Simulation summary

We ran HSE06 on ScTaC₂ in R3̄m and found that its computed electronic band gap is 0.00 eV. When Rb₃NaPu₂O₉ in P3̄m1 is calculated with r²SCAN, the computed electronic band gap is 1.67 eV.